DFT results

compound, system, theory, remark, result
"methylated amorphous SiO2 (a model of SiOCH), with 2.8 Si-CH3 and 1.4 OH per nm²", "reaction O-H* + Si(nPr)(OMe)3 → O-Si(nPr)(OMe)2* + MeOH (Si(nPr)(OMe)3 = trimethoxy(propyl)silane), 1.45 nm² cell, gas at 10 Pa", transition-state theory on optB88-vdW//r²SCAN+rVV10, r2SCAN+rVV10 missed its lab check on sticking probabilities; one patch of a glass that a learned potential made; the saddle covers only part of the step; the slab may have a lower form, "Arrhenius activation energy of the reaction from the adsorbed state at 250 °C 1.19 eV; common logarithm of the forward reaction rate coefficient (per second, from the adsorbed state) at 250 °C -0.7; log10 of the back-reaction rate constant in s⁻¹ at 250 °C -1.8; base-10 logarithm of the reactive sticking coefficient, 250 °C -9.2"
amorphous HfO2 with 6.7 OH per nm², "reaction O-H* + Ru(tmm)(CO)3 → O-Ru(CO)3(tmm·H)* (Ru(tmm)(CO)3 = tricarbonyl(trimethylenemethane)ruthenium) at a full inhibitor layer of butylphosphonic acid (bound by BuPO3H2 + OH* → PC4H10O3* + H2O; 3.3 per nm²), less one molecule per cell,, 1.19 nm² cell, gas at 10 Pa", transition-state theory on HSE06-D3(BJ)//r²SCAN+rVV10, "not checked against measurements; from a constrained structure, not a true saddle; one patch of a glass that a learned potential made; the true top may be higher; with estimated vibrations", "Arrhenius activation energy of the reaction from the adsorbed state at 250 °C 1.26 eV; common logarithm of the forward reaction rate coefficient (per second, from the adsorbed state) at 250 °C -0.3; log10 of the site-normalized forward reaction rate in s⁻¹ at 250 °C, treating the reaction as irreversible -5.4"
bare (100) face of TiN, "reaction MoCl5 → MoCl4* + Cl* at a full inhibitor layer of 1,2,4-triazole (bound by triazole → C2H2N3* + ½ H2; 5.6 per nm²), 1.78 nm² supercell, gas pressure 10 Pa", transition-state theory on rev-vdW-DF2//r²SCAN+rVV10, not checked against measurements; its electronic state is in doubt; with estimated vibrations, "Arrhenius activation energy of the reaction from the adsorbed state at 400 °C 1.96 eV; common logarithm of the forward reaction rate coefficient (per second, from the adsorbed state) at 400 °C -1.5; log10 of the back-reaction rate constant in s⁻¹ at 400 °C 0.9; log10 of the site-normalized forward reaction rate in s⁻¹ at 400 °C, treating the reaction as irreversible -8.1"
amorphous Si3N4 with 4.3 NH2 and 4.3 NH per nm², "reaction Ru(tmm)(CO)3 → Ru(tmm)(CO)2* + CO (Ru(tmm)(CO)3 = tricarbonyl(trimethylenemethane)ruthenium), 1.16 nm² cell, gas at 10 Pa", transition-state theory on HSE06-D3(BJ)//r²SCAN+rVV10, r2SCAN+rVV10 missed its lab check on sticking probabilities; its edge-sharing tetrahedra may be unusually reactive; one patch of a glass that a learned potential made; the slab has a lower form, "Arrhenius activation energy of the reaction from the adsorbed state at 250 °C 1.58 eV; common logarithm of the forward reaction rate coefficient (per second, from the adsorbed state) at 250 °C -2.3; log10 of the back-reaction rate constant in s⁻¹ at 250 °C 3.8; base-10 logarithm of the reactive sticking coefficient, 250 °C -13.1"
bare W(110), "reaction C5H7O2* + NH3 → Hacac + NH2* at a full inhibitor layer of acetylacetone (enol) (bound by Hacac → C5H7O2* + ½ H2; 2.7 per nm²), 1.48 nm² cell, gas at 10 Pa", transition-state theory on r²SCAN+rVV10, this method missed its lab check on layers' densities and losses, "Arrhenius activation energy of the reaction from the adsorbed state at 250 °C 0.80 eV; log₁₀ of the Arrhenius prefactor for the surface reaction starting from the adsorbed state, in s⁻¹, at 250 °C 12.8; common logarithm of the forward reaction rate coefficient (per second, from the adsorbed state) at 250 °C 5.1; log10 of the back-reaction rate constant in s⁻¹ at 250 °C 10.5; Arrhenius activation energy of the gaseous product's desorption step, 250 °C 1.77 eV; lg(A/s⁻¹), desorption of the gaseous product, T = 250 °C 20.1"
amorphous Al2O3 with 7.2 OH per nm², "reaction [C3H7O]* + Mo(CO)6 → [C3H7O]Mo(CO)5* + CO at a full inhibitor layer of isopropanol (bound by iPrOH + OH* → C3H7O* + H2O; 3.6 per nm²), 1.11 nm² cell, gas at 10 Pa", transition-state theory on rev-vdW-DF2//r²SCAN+rVV10, not checked against measurements; one patch of a glass that a learned potential made; the slab has a lower form; with estimated vibrations, "Arrhenius activation energy of the reaction from the adsorbed state at 250 °C 1.80 eV; common logarithm of the forward reaction rate coefficient (per second, from the adsorbed state) at 250 °C -5.0; log10 of the back-reaction rate constant in s⁻¹ at 250 °C 10.7; base-10 logarithm of the reactive sticking coefficient, 250 °C -19.4"
pristine Cu(111), "reaction Hf(NMe2)4 → C8H23HfN4* + H* (by C-H scission; Hf(NMe2)4 = tetrakis(dimethylamido)hafnium) at a full inhibitor layer of pyrrole (bound by pyrrole → C4H4N* + ½ H2; 4.0 per nm²), less one molecule per cell,, 1.48 nm² supercell, gas pressure 10 Pa", transition-state theory on r²SCAN+rVV10, not checked against measurements; with estimated vibrations, "Arrhenius activation energy of the reaction from the adsorbed state at 250 °C 0.94 eV; log₁₀ of the Arrhenius prefactor for the surface reaction starting from the adsorbed state, in s⁻¹, at 250 °C 13.1; common logarithm of the forward reaction rate coefficient (per second, from the adsorbed state) at 250 °C 4.1; log10 of the back-reaction rate constant in s⁻¹ at 250 °C 10.0; base-10 logarithm of the reactive sticking coefficient, 250 °C -6.5"
bare Ru(0001), "reaction HfCp2Cl2 → Hf(C5H5)2Cl* + Cl* (HfCp2Cl2 = dichlorobis(cyclopentadienyl)hafnium) at a full inhibitor layer of butanethiol (bound by BuSH → C4H9S* + ½ H2; 5.7 per nm²), 1.57 nm² cell, gas at 10 Pa", transition-state theory on optB88-vdW//r²SCAN+rVV10, "not checked against measurements; a surface atom is drawn up, over an unknown barrier; from a constrained structure, not a true saddle; the inhibitors move aside, over an unknown barrier; with estimated vibrations", "Arrhenius activation energy of the reaction from the adsorbed state at 250 °C 5.43 eV; common logarithm of the forward reaction rate coefficient (per second, from the adsorbed state) at 250 °C -40.7; base-10 logarithm of the reactive sticking coefficient, 250 °C -52.5"